r2SCAN+rVV10 gives 3-hexyne adsorbed on Co(0001), with a full layer of H in fcc hollows (coverage 1.19 per nm², intact) (remark: at best metastable, as a reacted form is lower in r2SCAN+rVV10) a net Bader charge of the adsorbate of -0.37 e, an adsorption-induced work function change of -0.75 eV and a modulus of the adsorbate's Hirshfeld-projected spin magnetic moment of 0.10 Bohr magnetons.
rev-vdW-DF2 predicts that CCHC(O)CHC/Rh(211) has a net Bader charge of the adsorbate of -0.84 e, a work function shift on adsorption at 1 adsorbate per 1.07 nm² of 0.48 eV and a highest adsorbate normal-mode frequency (harmonic approximation) of 2990 cm^-1.
rev-vdW-DF2 gives SiBr bound to the silicon-terminated (10-11) face of hexagonal-phase MoSi2 a net Bader charge of the adsorbate of -0.12 e, a work function shift on adsorption at 1 adsorbate per 1.07 nm² of 0.04 eV and a highest adsorbate normal-mode frequency (harmonic approximation) of 437 cm^-1.
rev-vdW-DF2 gives CH3NC(CH2)NCH3(ads) on CoSi2(111) with Si termination and a precoverage of 16.1 Si/nm² (1.12 nm² cell) a net Bader charge of the adsorbate of -1.55 e, a work function change upon adsorption, ΔΦ of -1.16 eV and a highest adsorbate normal-mode frequency (harmonic approximation) of 3044 cm^-1.
r2SCAN+rVV10 gives CHF3 adsorbed on amorphous SiO2 with 4.1 Si-CH3 per nm² (coverage 0.69 per nm², intact) (remark: one small patch, and a learned potential made the glass) a net Bader charge of the adsorbate of -0.02 e and an adsorption-induced vacuum level shift of 0.16 eV.
rev-vdW-DF2 gives the cyclic adsorbate cyclo[CH(O)CH2CH2CHCHCH] on a Mo(110) slab a net Bader charge of the adsorbate of -1.50 e, a work function shift on adsorption at 1 adsorbate per 1.12 nm² of -0.89 eV and a highest adsorbate normal-mode frequency (harmonic approximation) of 2983 cm^-1.
r2SCAN+rVV10 gives BuSH adsorbed on W(110), with half a layer of O in threefold hollows (2×1) (coverage 0.88 per nm², intact) (remark: at best metastable, as a reacted form is lower in r2SCAN+rVV10) a net Bader charge of the adsorbate of 0.02 e and an adsorption-induced work function change of -1.10 eV.
r2SCAN+rVV10 gives CO/Ta(110), clean surface (coverage 0.81 per nm², intact) a net Bader charge of the adsorbate of -1.69 e and an adsorption-induced work function change of -0.04 eV.
r2SCAN+rVV10 gives SiCl4 adsorption on the pristine WC(0001) slab with W termination (coverage 1.14 per nm², intact) (remark: at best metastable, as a reacted form is lower in r2SCAN+rVV10) a net Bader charge of the adsorbate of -0.17 e and an adsorption-induced work function change of -1.05 eV.
rev-vdW-DF2 gives Ru(cyclo[CCHCHCHCHCH]) on the Ru(10-11) surface a net Bader charge of the adsorbate of -0.45 e, a work function shift on adsorption at 1 adsorbate per 0.93 nm² of -0.92 eV and a highest adsorbate normal-mode frequency (harmonic approximation) of 3071 cm^-1.
rev-vdW-DF2 predicts that HfI2 bound to the Si-terminated (210) face of HfSi (unit cell with b < c < a) has a net Bader charge of the adsorbate of 0.09 e, a work function shift on adsorption at 1 adsorbate per 1.07 nm² of -0.10 eV and a highest adsorbate normal-mode frequency (harmonic approximation) of 174 cm^-1.
rev-vdW-DF2 predicts that CH2C(C)N* on Al-terminated Al3Ta(110) has a net Bader charge of the adsorbate of -3.27 e, a work function shift on adsorption at 1 adsorbate per 1.4 nm² of 0.15 eV and a highest adsorbate normal-mode frequency (harmonic approximation) of 3150 cm^-1.
rev-vdW-DF2 gives SiCH2CHCH2* on Si-terminated NiSi2(111) a net Bader charge of the adsorbate of -1.00 e, a work function shift on adsorption at 1 adsorbate per 1.15 nm² of -0.39 eV and a highest adsorbate normal-mode frequency (harmonic approximation) of 2974 cm^-1.
r2SCAN+rVV10 gives BuNH2 adsorbed on bare α-MoO3(010) (coverage 0.77 per nm², intact) a net Bader charge of the adsorbate of 0.25 e and an adsorption-induced vacuum level shift of -1.01 eV.
r2SCAN+rVV10 predicts that H2S on hydroxylated monoclinic ZrO2(-111) with 4.5 bridging OH per nm² (coverage 0.75 per nm², intact) (remark: at best metastable, as a reacted form is lower in r2SCAN+rVV10) has a net Bader charge of the adsorbate of 0.03 e and an adsorption-induced vacuum level shift of -0.04 eV.
r2SCAN+rVV10 predicts that CoCp2 adsorbed on Si(111), with one H on each top Si atom (coverage 0.87 per nm², intact) (remark: the gap nearly closes, so it's sensitive to the cell and method) has a net Bader charge of the adsorbate of 0.13 e, an adsorption-induced vacuum level shift of -0.74 eV and a modulus of the adsorbate's Hirshfeld-projected spin magnetic moment of 0.82 Bohr magnetons.
rev-vdW-DF2 gives CCN* on Al-terminated RuAl(100) a net Bader charge of the adsorbate of -2.16 e, a work function shift on adsorption at 1 adsorbate per 1.07 nm² of 0.77 eV and a highest adsorbate normal-mode frequency (harmonic approximation) of 1881 cm^-1.
r2SCAN+rVV10 gives ZrCl4 on the rutile SnO2(110) facet, hydroxylated with 4.7 terminal and 4.7 bridging OH per nm² (coverage 0.78 per nm², intact) a net Bader charge of the adsorbate of -0.05 e and an adsorption-induced vacuum level shift of 1.24 eV.
rev-vdW-DF2 predicts that CF3C(O)CC(CF3)O/Ir(211) has a net Bader charge of the adsorbate of -0.80 e, a work function shift on adsorption at 1 adsorbate per 1.82 nm² of 0.29 eV and a highest adsorbate normal-mode frequency (harmonic approximation) of 1408 cm^-1.
r2SCAN+rVV10 gives SiCl4/Pt(111), clean surface (coverage 0.94 per nm², intact) (remark: partly dissociated, with a bond stretched by over 18%; at best metastable, as a reacted form is lower in r2SCAN+rVV10) a net Bader charge of the adsorbate of 0.20 e and an adsorption-induced work function change of -0.11 eV.
r2SCAN+rVV10 gives NH2 on O-terminated TiN(111), with 1 ML O in the next-layer N sites and 1/3 of the O atoms capped by H (coverage 1.08 per nm², intact) (remark: an idealized termination; at best metastable, as a reacted form is lower in r2SCAN+rVV10; a bond of the surface opens) a net Bader charge of the adsorbate of -0.49 e, an adsorption-induced work function change of -0.67 eV and a modulus of the adsorbate's Hirshfeld-projected spin magnetic moment of 0.00 Bohr magnetons.
r2SCAN+rVV10 gives Si2Cl6 adsorbed on hydroxylated hexagonal La2O3(0001), with 10.0 OH per nm² (coverage 0.83 per nm², intact) (remark: one of several forms of this termination; the surface is metastable, as it has a lower form; at best metastable, as a reacted form is lower in r2SCAN+rVV10; a bond of the surface opens) a net Bader charge of the adsorbate of -0.06 e and an adsorption-induced vacuum level shift of 1.56 eV.
r2SCAN+rVV10 predicts that O2 adsorbed on hydroxylated monoclinic HfO2(001), with 7.6 bridging OH per nm² (coverage 0.95 per nm², intact) has a net Bader charge of the adsorbate of -0.02 e, an adsorption-induced vacuum level shift of -0.10 eV and a modulus of the adsorbate's Hirshfeld-projected spin magnetic moment of 1.95 Bohr magnetons.
r2SCAN+rVV10 predicts that SiCl4 adsorbed on bare amorphous InGaZnO4 (coverage 0.86 per nm², intact) (remark: one small patch, and a learned potential made the glass; at best metastable, as a reacted form is lower in r2SCAN+rVV10) has a net Bader charge of the adsorbate of 0.11 e and an adsorption-induced vacuum level shift of 0.37 eV.